formula, space group, method, bulk modulus B_0 [GPa]
ThIrPtSi2, "P4/nmm, no. 129", r2SCAN meta-GGA, 196
RbCuO2, Cmcm, r2SCAN+rVV10, 40